The reaction Hf* + 4 F* + Hacac(g) → Hf vacancy + HfF3(acac)(g) + HF(g) at a top Hf atom (originally bonded to 6 F) on amorphous HfOF2 (surface unit cell of 1.39 nm²) was studied in ωB97M-V//r²SCAN+rVV10 (remark: r2SCAN+rVV10 missed its lab check on which materials etch; one site of one small amorphous model), where its overall reaction energy per atom removed equals 2.68 eV. Within HISS + transition-state theory with a kT/h prefactor, a missing O atom near the interface of noncrystalline SiO2 with the β-Ga2O3(-201) surface (1.0 Å into the β-Ga2O3 from interface 1, total charge +2, reaction: H in the O vacancy + H on a nearby anion → the vacancy + H2) (remark: one path at one site in one model; not checked against measurements) is found to have a log10 of the zero-point-corrected forward rate per second (at 125 °C) of -19.1, a log10 of the zero-point-corrected forward rate per second (at 400 °C) of -5.8, a log10 of the zero-point-corrected reverse rate per second (at 125 °C) of 11.0 and a log10 of the zero-point-corrected reverse rate per second (at 400 °C) of 12.0. Within ωB97X-D3(BJ), the TS of the protolysis Si(OCH3)4(g) + PH3(g) → CH3OSi(OCH3)(PH2)OCH3(g) + CH3OH(g) (on the singlet potential energy surface) is found to have a magnitude of the imaginary frequency of 395 cm-1 and a total Hirshfeld charge on the first reactant's atoms of 0.16 e. Cd dissolved in molybdenum monocarbide (MoC) (P-6m2, No. 187) (element-rich limits at μi = μi(pure element) or where a vacancy formation energy reaches zero, other compounds neglected) was studied in r²SCAN (remark: this method missed its lab check), where its equilibrium activation energy of diffusion by Mo vacancies, from its most stable site (Mo-rich) equals 8.74 eV and its equilibrium activation energy of diffusion by Mo vacancies, from its most stable site (C-rich) equals 8.31 eV.